DFT results

With DFT (r2SCAN), we obtain for Ba4Ag3Si20 (R3c) a bulk modulus B_0 of 76 GPa. Calculations on Ge3As2Te6 (R-3m) with r²SCAN+rVV10 yield a bulk modulus B_0 of 41 GPa. Calculations on ordered Zr0.75Ti0.25C (Pm-3m) with DFT (r2SCAN) yield a bulk modulus B_0 of 233 GPa. Calculations on NaTi9Ta4NS25 (P3) with DFT (r2SCAN) yield a bulk modulus B_0 of 24 GPa. Calculations on Au3TaTe4 (P-43m) with r²SCAN+rVV10 yield a bulk modulus B_0 of 32 GPa. With DFT (r2SCAN), we obtain for Sc3Ag2Zn2 (I4/mmm) a bulk modulus B_0 of 88 GPa. Calculations on Pt5Ga3 (Cmmm) with DFT (r2SCAN) yield a bulk modulus B_0 of 212 GPa. Calculations on AgTaTeO6 (P312) with DFT (r2SCAN) yield a bulk modulus B_0 of 81 GPa.